non-crystalline InGaZnO$_{4}$, Zn atom (bonded to 4 O; 3.22 Å from the defect) at interstitial H (charge -1; as H on metal; nearest metals Zn at 1.6 Å, Ga at 1.7 Å, Zn at 3.0 Å, Zn at 3.2 Å and Ga at 3.3 Å)
functional: HSE06 on r²SCAN geometries
remark: such values missed their lab check; a learned potential made the glass; usually not the lowest form at this charge
nuclear quadrupole coupling constant C_Q of ⁶⁷Zn: 24.4 MHz

amorphous In-Ga-Zn oxide (In:Ga:Zn = 4:2:3), Zn atom (bonded to 4 O; 3.60 Å from the defect) at interstitial H (charge -1; as a hydroxyl; nearest metals Ga at 2.4 Å, Zn at 2.5 Å, Ga at 2.8 Å, Ga at 2.9 Å and In at 3.0 Å)
functional: LAK on r²SCAN geometries
remark: such values missed their lab check; a learned potential made the glass; it may ionize in a larger cell; metals trap two of the electrons, and in HSE06 such forms are almost never as stable as charge +1; includes a lasting rearrangement of the glass
nuclear quadrupole coupling constant C_Q of ⁶⁷Zn: -13.6 MHz

amorphous In-Zn-O with In:Zn = 1:3, Zn atom (bonded to 4 O; 3.58 Å from the defect) at an O vacancy holding two H (charge 0; as two H on metals; the missing O was bonded to 1 In and 3 Zn; nearest metals Zn at 2.1 Å, Zn at 2.1 Å, Zn at 2.3 Å, In at 2.3 Å and Zn at 3.2 Å)
functional: HSE06 on r²SCAN geometries
remark: such values missed their lab check; a learned potential made the glass
nuclear quadrupole coupling constant C_Q of ⁶⁷Zn: 22.5 MHz

amorphous mixed oxide of indium, gallium and zinc in the atomic proportions 1:3:6, Zn atom (bonded to 4 O; 3.88 Å from the defect) at interstitial H (charge +1; as a hydroxyl; nearest metals Zn at 2.4 Å, Zn at 2.5 Å, Zn at 2.7 Å, Ga at 2.9 Å and In at 2.9 Å)
functional: HSE06 on r²SCAN geometries
remark: such values missed their lab check; a learned potential made the glass
nuclear quadrupole coupling constant C_Q of ⁶⁷Zn: 17.6 MHz

amorphous mixed oxide of indium, gallium and zinc in the atomic proportions 2:1:3, Zn atom (bonded to 4 O; 3.58 Å from the defect) at an O vacancy holding one H (charge -1; as H on metal; the missing O was bonded to 1 In and 2 Zn; nearest metals Zn at 1.9 Å, Zn at 2.2 Å, In at 2.4 Å, In at 2.8 Å and Zn at 3.1 Å)
functional: r²SCAN
remark: such values missed their lab check; a learned potential made the glass; it may ionize in a larger cell; metals trap two of the electrons, and in HSE06 such forms are almost never as stable as charge +1
nuclear quadrupole coupling constant C_Q of ⁶⁷Zn: -24.1 MHz
quadrupole asymmetry parameter η: 0.76

amorphous mixed oxide of indium, gallium and zinc in the atomic proportions 2:1:2, Zn atom (bonded to 4 O at 1.96 to 2.04 Å), undefected host, quenched structure no. 3
functional: HSE06 on r²SCAN geometries
remark: such values missed their lab check; a learned potential made the glass
nuclear quadrupole coupling constant C_Q of ⁶⁷Zn: 10.9 MHz

amorphous mixed oxide of indium, gallium and zinc in the atomic proportions 1:1:4, Zn atom (bonded to 4 O; 3.80 Å from the defect) at an O vacancy holding one H (charge -1; as H on metal; the missing O was bonded to 1 Ga and 3 Zn; nearest metals Ga at 1.7 Å, Zn at 2.0 Å, Zn at 2.5 Å, Zn at 2.6 Å and Zn at 3.3 Å)
functional: HSE06 on r²SCAN geometries
remark: such values missed their lab check; a learned potential made the glass; it may ionize in a larger cell; metals trap two of the electrons, and in HSE06 such forms are almost never as stable as charge +1; includes a lasting rearrangement of the glass
nuclear quadrupole coupling constant C_Q of ⁶⁷Zn: 18.6 MHz

amorphous mixed oxide of indium, gallium and zinc in the atomic proportions 3:1:2, Zn atom (bonded to 4 O at 1.93 to 2.06 Å), undefected host, quenched structure no. 3
functional: r²SCAN with semicore states
remark: such values missed their lab check; a learned potential made the glass
nuclear quadrupole coupling constant C_Q of ⁶⁷Zn: 30.1 MHz